Computed values

Task: estimate the PBEsol result for As on the Si site at the Pnma NiSi(010)/Ta-terminated WC-type TaN(0001) coincidence interface (1 solute per 1.42 nm², 5:19 surface unit cell match, twist angle 7.4°, TaN strain 3.5% and -3%) (remark: the same calculation in r2SCAN missed its lab check; an idealized interface, with no sites tried inside the TaN; the conductor would break within itself first).
Answer: Rice-Wang ΔW_sep per solute, solute retained on the cleaved NiSi surface (< 0 embrittling) -0.97 eV

Task: estimate the r2SCAN result for Zr_Rh at the Σ3 (111)[11̄0] STGB in CsCl-type RhAl (solute concentration at the boundary of 1 atom/0.61 nm²) (remark: not checked against measurements; the fracture surfaces are metastable).
Answer: free-surface minus interface segregation energy per solute atom (Rice-Wang, negative = embrittling), with the most stable site on either fracture surface -0.53 eV, ΔW_sep per unit area with the solute on its preferred fracture surface, at the most stable site -0.14 J/m² and surface segregation energy from a substitutional site in bulk RhAl, solute at its most stable site on either fracture surface (negative if bound) -2.98 eV

Task: estimate the RPBE result for W at the Cu/TiN coincidence phase boundary with (111) planes facing each other and Ti-terminated TiN (1 solute per 0.66 nm², 4:3 surface unit cell match, twist angle 30°, TiN strain -2.4% and -2.4%) (remark: the same calculation in r2SCAN missed its lab check; an idealized interface, with no sites tried inside the TiN; the conductor would break within itself first).
Answer: Rice-Wang ΔW_sep per solute, solute retained on the cleaved TiN surface (< 0 embrittling) 1.52 eV

Task: estimate the PBEsol result for Bi solute atom in the Σ7 (321)/[1̄11] symmetric tilt GB in face-centred cubic Cu (solute concentration at the boundary of 1 atom/0.96 nm²) (remark: only its sign in r2SCAN was checked against measurements).
Answer: free-surface minus interface segregation energy per solute atom (Rice-Wang, negative = embrittling), with the most stable site on either fracture surface -1.82 eV

Task: estimate the PBEsol result for Sb at the Σ5 (210)[001] symmetric tilt grain boundary in bcc Mo (one solute atom per 0.89 nm²) (remark: only its sign in r2SCAN was checked against measurements).
Answer: free-surface minus interface segregation energy per solute atom (Rice-Wang, negative = embrittling), with the most stable site on either fracture surface -2.71 eV

Q: What does r2SCAN give for interstitial C at the coincidence interface of C54 TiSi2(001) with N-terminated wurtzite AlN(000-1) (a single solute atom per 0.79 nm², 4:9 in-plane cell ratio, misoriented by 0.1°, AlN strained 2.5%/1.9%, shortest axis taken as a and longest as c) (remark: this method missed its lab check; an idealized interface, with no sites tried inside the AlN; the fracture surfaces are metastable; the conductor would break within itself first)?
A: The Rice-Wang ΔW_sep per solute, solute retained on the cleaved TiSi₂ surface (< 0 embrittling) is -0.02 eV and the shift in the work of separation per unit interface area due to segregation, for cleavage leaving the solute on TiSi₂ is 0.00 J/m².

Task: estimate the RPBE result for Ti substituting for Al at the coincidence interface of RhAl(110) with O-terminated α-quartz SiO2(0001) (one solute atom per 1.25 nm², matched at 10:6 surface cells, rotated by 0°, SiO2 strained by 0.9% and -1.1%) (remark: the same calculation in r2SCAN missed its lab check; an idealized interface, with no sites tried inside the SiO2; the partner has distorted; the conductor would break within itself first; the fracture surfaces are metastable; the bare oxygen-rich face may have a lower form).
Answer: Rice-Wang ΔW_sep per solute, solute retained on the cleaved RhAl surface (< 0 embrittling) 0.48 eV

Task: estimate the RPBE result for interstitial B at the coincidence interface of Si-terminated CoSi2(111) with N-terminated wurtzite AlN(000-1) (1 solute per 1.10 nm², 9:13 surface unit cell match, twist angle 13.9°, AlN strain 0.7% and 0.7%) (remark: the same calculation in r2SCAN missed its lab check; an idealized interface, with no sites tried inside the AlN; it's nearly two separate defects in one place; may depend strongly on the coverage; on the faces it's nearly two separate defects; the conductor would break within itself first).
Answer: Rice-Wang ΔW_sep per solute, solute retained on the cleaved CoSi₂ surface (< 0 embrittling) 0.30 eV

Task: estimate the RPBE result for Mo at a Ni site of the [001] Σ5 (310) symmetric tilt grain boundary in C1 (CaF2-type) NiSi₂ (solute concentration at the boundary of 1 atom/0.92 nm²) (remark: not checked against measurements; may depend strongly on the coverage; the fracture surfaces are metastable; the cut leaves faces that lie above the crystal's plain ones).
Answer: Rice-Wang change in cleavage work per impurity atom (negative when embrittling), impurity left in place on cleavage 0.51 eV

Task: estimate the PBEsol result for C substituting for Si at the coincidence interface of tetragonal MoSi2(110) with bcc Ta(110) (one solute atom per 1.06 nm², matched at 3:7 surface cells, rotated by 24.7°, Ta strained by 1.4% and -3.1%) (remark: the same calculation in r2SCAN missed its lab check; an idealized interface, with no sites tried inside the Ta; the conductor would break within itself first).
Answer: Rice-Wang ΔW_sep per solute, solute retained on the cleaved MoSi₂ surface (< 0 embrittling) 0.30 eV

Task: estimate the RPBE result for In in the Σ7 (0001) twist grain boundary of HCP Ru (solute concentration at the boundary of 1 atom/1.33 nm²) (remark: only its sign in r2SCAN was checked against measurements).
Answer: free-surface minus interface segregation energy per solute atom (Rice-Wang, negative = embrittling), with the most stable site on either fracture surface -1.64 eV

Q: What does PBEsol give for Co substituting for Si at the (101) twin boundary in MnP-type NiSi (one solute atom per 1.01 nm²) (remark: not checked against measurements; the fracture surfaces are metastable)?
A: The Rice-Wang change in cleavage work per impurity atom (negative when embrittling), impurity left in place on cleavage is -0.41 eV.

Q: What does RPBE+D4 give for Cu-site Zr at the Al-terminated θ-CuAl₂(001)–BLG coincidence interface (area per solute 1.08 nm², commensurate at 3:20 surface cells, twist angle of 15°, in-plane strains of 3.5% and -0.4% in the graphene) (remark: the same calculation in r2SCAN missed its lab check; an idealized interface, with no sites tried inside the graphene; a lower, rearranged form isn't counted; its dispersion energy is unsure; its electronic state is unsure)?
A: The Rice-Wang ΔW_sep per solute, solute retained on the cleaved CuAl₂ surface (< 0 embrittling) is 0.00 eV.

Task: estimate the RPBE result for Al solute atom in the Σ7 (321)/[1̄11] symmetric tilt GB in face-centred cubic Ir (solute concentration at the boundary of 1 atom/0.83 nm²) (remark: only its sign in r2SCAN was checked against measurements).
Answer: Rice-Wang change in cleavage work per impurity atom (negative when embrittling), impurity left in place on cleavage -0.30 eV

Task: estimate the PBEsol result for cobalt at the coincidence-lattice interface of iridium (111) with the (0001) face of β-phase Si₃N₄ (1 solute per 1.60 nm², 25:3 surface unit cell match, twist angle 30°, Si₃N₄ strain 3.2% and 3.2%) (remark: the same calculation in r2SCAN missed its lab check; an idealized interface, with no sites tried inside the Si3N4; the fracture surfaces are metastable; includes a transfer of charge that parted faces wouldn't have).
Answer: Rice-Wang ΔW_sep per solute, solute retained on the cleaved Si₃N₄ surface (< 0 embrittling) 1.32 eV

Task: estimate the PBEsol result for Ag substitution for Ti at the (113) TB of C54 TiSi₂ (1 solute atom per 0.72 nm², axes chosen with a < b < c) (remark: not checked against measurements; may depend strongly on the coverage; the fracture surfaces are metastable).
Answer: Rice-Wang change in cleavage work per impurity atom (negative when embrittling), impurity left in place on cleavage -0.52 eV

Task: estimate the PBEsol result for Ni at the coincidence boundary between Mo (110) and 3C-SiC (111) terminated by Si (1 solute per 0.84 nm², 6:5 surface unit cell match, twist angle 19.5°, SiC strain 2.3% and 0.2%) (remark: the same calculation in r2SCAN missed its lab check; an idealized interface, with no sites tried inside the SiC; includes a transfer of charge that parted faces wouldn't have).
Answer: Rice-Wang ΔW_sep per solute, solute retained on the cleaved SiC surface (< 0 embrittling) 0.07 eV

Q: What does r2SCAN give for Mn substituting for W at the coincidence interface of tetragonal WSi₂(110) with Si-terminated 3C-SiC(111) (1 solute per 0.71 nm², 4:9 surface unit cell match, twist angle 0.2°, SiC strain -1.7% and -2.5%) (remark: this method missed its lab check; an idealized interface, with no sites tried inside the SiC)?
A: The Rice-Wang ΔW_sep per solute, solute retained on the cleaved WSi₂ surface (< 0 embrittling) is -0.42 eV and the shift in the work of separation per unit interface area due to segregation, for cleavage leaving the solute on WSi₂ is -0.09 J/m².

Task: estimate the PBEsol result for N at the coincidence interface of Rh(111) with N-terminated WC-type TaN(0001) (1 solute per 1.00 nm², 16:13 surface unit cell match, twist angle 13.9°, TaN strain 1.5% and 1.5%) (remark: the same calculation in r2SCAN missed its lab check; an idealized interface, with no sites tried inside the TaN; the fracture surfaces are metastable).
Answer: Rice-Wang ΔW_sep per solute, solute retained on the cleaved TaN surface (< 0 embrittling) -0.01 eV

Q: What does r2SCAN give for In at the Mo(110)/TiN(111) coincidence interface with Ti-terminated TiN (1 solute per 0.98 nm², 14:13 surface unit cell match, twist angle 0.8°, TiN strain 0.2% and -2.7%) (remark: this method missed its lab check; an idealized interface, with no sites tried inside the TiN)?
A: The Rice-Wang ΔW_sep per solute, solute retained on the cleaved TiN surface (< 0 embrittling) is -0.88 eV and the shift in the work of separation per unit interface area due to segregation, for cleavage leaving the solute on TiN is -0.14 J/m².

Q: What does PBEsol give for Co substituting for Mo at the coincidence interface of tetragonal MoSi2(110) with Ti-terminated TiN(111) (one solute atom per 0.71 nm², matched at 4:9 surface cells, rotated by 0.1°, TiN strained by 0.9% and 0.6%) (remark: the same calculation in r2SCAN missed its lab check; an idealized interface, with no sites tried inside the TiN; the conductor would break within itself first)?
A: The Rice-Wang ΔW_sep per solute, solute retained on the cleaved TiN surface (< 0 embrittling) is 2.54 eV.

Task: estimate the PBEsol result for an atom of tungsten in place of silicon at the coincidence boundary between Si-terminated (111) CoSi₂ and N-terminated (0001) TaN of the WC structure type (1 solute per 0.86 nm², 7:12 surface unit cell match, twist angle 10.9°, TaN strain -2.2% and -2.2%) (remark: the same calculation in r2SCAN missed its lab check; an idealized interface, with no sites tried inside the TaN; a lower structure may exist; the clean interface may be only metastable; the conductor would break within itself first; the fracture surfaces are metastable).
Answer: Rice-Wang ΔW_sep per solute, solute retained on the cleaved TaN surface (< 0 embrittling) 0.72 eV

Q: What does r2SCAN give for Ta_Ir at the Σ3 (111)[11̄0] STGB in CsCl-type IrAl (solute concentration at the boundary of 1 atom/0.62 nm²) (remark: not checked against measurements; the fracture surfaces are metastable)?
A: The free-surface minus interface segregation energy per solute atom (Rice-Wang, negative = embrittling), with the most stable site on either fracture surface is -1.57 eV, the ΔW_sep per unit area with the solute on its preferred fracture surface, at the most stable site is -0.41 J/m² and the surface segregation energy from a substitutional site in bulk IrAl, solute at its most stable site on either fracture surface (negative if bound) is -2.89 eV.

Q: What does r2SCAN give for interstitial O at the coincidence interface of Al3Sc(111) with O-terminated α-quartz SiO2(0001) (1 solute per 0.87 nm², 3:4 surface unit cell match, twist angle 30°, SiO₂ strain 1.7% and 1.7%) (remark: this method missed its lab check; an idealized interface, with no sites tried inside the SiO2; the partner has distorted; the fracture surfaces are metastable; may depend strongly on the coverage; a lower structure may exist; the conductor would break within itself first; the bare oxygen-rich face may have a lower form)?
A: The Rice-Wang ΔW_sep per solute, solute retained on the cleaved Al₃Sc surface (< 0 embrittling) is 0.37 eV and the shift in the work of separation per unit interface area due to segregation, for cleavage leaving the solute on Al₃Sc is 0.07 J/m².